[G0W0 with spin-orbit coupling] monoclinic PdSO3 (palladium(II) sulfite) (P21/m): calculated E_gap = 3.2 eV